compound	space group	functional	Mn orbital magnetic moment (spin quantization axis along a) [μB]
tetragonal NbMnIr₂	P4/mmm	r2SCAN+SOC	0.047